| Compound | Symmetry | System | Functional | Remark | Specific surface energy [J m⁻²] |
|---|---|---|---|---|---|
| AlInGa4P4As2 | Cm | (010) surface, 5.9 Å film | DFT (PBEsol) | - | 0.86 |
| InAlN$_2$ (010) | Pna2$_1$, No. 33 | 16.6 Å film | r2SCAN meta-GGA | doubtful: it includes the strain energy of another functional's geometry | 1.96 |